Simulation summary

Within HSE12s, a Mn dopant on a Cu site (Mn_{Cu}) (site 2 of 4) in monoclinic Cu3GaIn2Se6 (No. 5) (1 in 6) (remark: doubtful: the moment doesn't fit the electron count, so bands are partly filled on this k-mesh) is found to have a calculated widest gap near the Fermi level of 1.011 eV, a calculated gap between filled and empty levels of 0.000 eV, a net spin moment of the cell of 4.5 μB and a largest spin moment on one atom of 4.524 μB.
A neutral vacant Y site (Va_{Y}) in trigonal Al2InN4Y (No. 156) (under +3% of biaxial strain in the (0001) plane (on the ordered crystal's own axes), 32-atom cell) was studied in PBEsol+SOC (remark: doubtful), where its net spin moment of the cell equals 3.002 μB.
The (010) surface of Pd4Ni2Ge2Si (Amm2) (10.9 Å film) was studied in HISS (remark: doubtful: it includes the strain energy of another functional's geometry), where its surface energy equals 1.75 J/m².
Within PBEsol, the (11-20) surface plane of trigonal Cd2PbSTe2 (No. 156) (11.7 Å film) is found to have an electron affinity of 3.52 eV.
Within PET-OMat-S (machine-learned potential), N substituting for S in Ba3SSe2 (P-3m1) (1 in 4) is found to have a substitution energy of 4.81 eV.
Pd4NiCu3 (P4/mmm) was studied in r2SCAN, where its lattice constant a equals 4.156 Å and its lattice constant c equals 6.096 Å.
The (100) surface plane of orthorhombic As4B2In3P (No. 44) (7.6 Å film) was studied in r2SCAN+SOC (remark: doubtful: it includes the strain energy of another functional's geometry), where its surface energy equals 0.42 J/m².
tetragonal CoTi2Zn (No. 123) was studied in HSE06, where its density of states within about 0.2 eV of the Fermi level equals 0.599 states/eV per atom and its mean Fermi velocity equals 3.669 10⁵ m/s.